Calculated properties

nonpolar o-phase (Pbcn) ZrO2 (110) film with 4 layers of metal ions and vacuum on both sides, indexing cell 5.0 Å × 5.6 Å × 5.2 Å, H2O uptake of 2 per 39 Å² per side
functional: r2SCAN on r2SCAN+rVV10 geometries
remark: not checked against measurements
energy of the crystal that it was cut from relative to the bulk monoclinic (P21/c) phase: 125.9 meV per cation

a free-standing (100) film of 8 cation layers cut from tetragonal (P42/nmc) HfO2, indexed on a 3.6 × 3.6 × 5.2 Å cell, 2×1 cell, bare
functional: r2SCAN on r2SCAN+rVV10 geometries
remark: not checked against measurements
energy of the crystal that it was cut from relative to the bulk monoclinic (P21/c) phase: 147.5 meV per cation

free-standing (112) slab of tetragonal (P42/nmc) Hf0.5Zr0.5O2 with 8 cation layers, bare 1×2 slab, Hf and Zr on alternating cation planes, indices based on a 3.6 × 3.6 × 5.2 Å unit cell
functional: r2SCAN on r2SCAN+rVV10 geometries
remark: not checked against measurements
energy of the crystal that it was cut from relative to the bulk monoclinic (P21/c) phase: 114.1 meV per cation